DFT results

compound & system & functional & remark & result \\
\hline
perovskite SrTiO3 with 1 Ti replaced by Zn and 2 Sr by La in a supercell of 8 formula units & space group P1, fully optimized lattice, most stable atomic arrangement found & DD-PBE0 on r2SCAN+rVV10 geometries & not checked against measurements & theoretical band gap 3.19 eV \\
gadolinium and titanium co-doped monoclinic HfO2 (P21/c) on 12.5% and 6.25% of cation sites respectively, with 3.12% of O sites vacant for charge compensation & zero pressure, one Hf26Gd4Ti2O62 SQS & DFT-HSE06 & not checked against measurements; 4f levels left out & theoretical band gap (counting any defect levels) 4.62 eV \\
polar orthorhombic (Pca21) ZrO2 with Ce on 25% of the cation sites & stress-free, one quasi-random Zr24Ce8O64 cell & HSE06 on r2SCAN+rVV10 geometries & not checked against measurements; the polar phase is strongly distorted & theoretical band gap (counting any defect levels) 3.76 eV \\
α-PbO2-type SnO2 & stress-free, space group Pbcn & HSE06 on r2SCAN+rVV10 geometries & not checked against measurements; the α-PbO2-type cell's phonons weren't tested & theoretical band gap 3.20 eV \\
bilayer of MoSSe (Se-Mo-S from the bottom) on MoSSe (S-Mo-Se from the bottom) in AbA CbC stacking & sites labeled bottom to top, uppercase for anions and lowercase for cations & HSE06 on r2SCAN+rVV10 geometries & not checked against measurements & theoretical band gap 1.90 eV \\
tetragonal P42/nmc phase of HfO2 with Y (12.5% of cation sites) and Ge (6.25% of cation sites), charge-balanced by vacancies on 3.12% of the O sublattice & zero pressure, one Hf26Y4Ge2O62 SQS & HSE06 on r2SCAN+rVV10 geometries & not checked against measurements; the tetragonal cell is distorted, and is tetragonal only on average & theoretical band gap (counting any defect levels) 6.06 eV \\
Pca2₁ ZrO2 with 6.25% Sc on cation sites, compensated by vacancies on 1.56% of O sites & epitaxial constraint: polar phase (111), biaxial strain +3%, orientation of lowest energy for this phase, 1 SQS, Zr30Sc2O63 & DFT (LDA) & not checked against measurements; the best-oriented polar phase is strongly distorted & theoretical band gap (counting any defect levels) 3.52 eV \\
rutile TiO2 with 2 Sc for Ti and 1 O vacancy in 8 formula units & lowest arrangement found, (110) film clamped to the lattice of IrO2, space group Imm2 & HSE06 on r2SCAN+rVV10 geometries & not checked against measurements; for one orientation of the dopants & theoretical band gap 4.12 eV \\
(010) 180° DW in polar Pca21-phase HfO2 & with the tetragonal pattern kept and the polar layers in register & r2SCAN+rVV10 & not checked against measurements & theoretical band gap (of a single domain, on the supercell's k-mesh) 4.98 eV; theoretical band gap (with the walls, on the supercell's k-mesh) 4.86 eV; valence band edge relative to a single domain's 0.14 eV; conduction band edge relative to a single domain's 0.02 eV \\
rutile-type TiO2 with 1 substitutional Mg on the Ti sublattice and 1 vacancy on the O sublattice per 8-formula-unit cell & lowest-energy arrangement considered, (101) film with in-plane lattice parameters fixed to those of MoO2, SG P1 & DD-PBE0 on r2SCAN+rVV10 geometries & not checked against measurements; for one orientation of the dopants & theoretical band gap 3.81 eV \\
monolayer MoSSe (S-Mo-Se from bottom to top) on monolayer MoSe2 with AbA CbC stacking & stacking listed bottom to top, anions in uppercase, layers strained to a common in-plane lattice constant & HSE06 on r2SCAN+rVV10 geometries & not checked against measurements & theoretical band gap 1.17 eV \\
Si-doped layered hexagonal AlN with charge-compensating cation vacancies (Si on 12.5%, vacancies on 4.17% of cation sites), layers held flat & zero pressure, one Al40Si6N48 SQS & HSE06 on r2SCAN+rVV10 geometries & this method missed its lab check & theoretical band gap (counting any defect levels) 4.52 eV \\
Sr-substituted ZrO2 in the tetragonal P42/nmc structure (6.25% of cation sites, filled layer by layer in adjacent planes normal to the polar phase's c axis) with charge-balancing vacancies on 3.12% of the O sublattice & fully relaxed Zr30Sr2O62 supercell & HSE06 on r2SCAN+rVV10 geometries & not checked against measurements; the tetragonal cell is distorted, and is tetragonal only on average & theoretical band gap (counting any defect levels) 5.30 eV \\
layered hexagonal (held flat) GaN with Lu on 33.3% of the cation sites & stress-free, one quasi-random Ga32Lu16N48 cell & r2SCAN+rVV10 & the same calculation in HSE06 missed its lab check & theoretical band gap (counting any defect levels) 1.48 eV \\
polar orthorhombic (Pca21) ZrO2 with Ca on 3.12% of the cation sites, compensating vacancies on 1.56% of the O sites and uncompensated vacancies on 1.56% of the O sites & stress-free, one quasi-random Zr31CaO62 cell & DFT-PBEsol & not checked against measurements & theoretical band gap (counting any defect levels) 1.37 eV \\
polar orthorhombic (Pca21) HfO2 with Sn on 3.12% of the cation sites & σ = 0, one Hf31SnO64 SQS supercell, coherent polarization reversal with polar/spacer layer exchange & HSE06 on r2SCAN+rVV10 geometries & - & theoretical band gap (at the transition state) 6.18 eV \\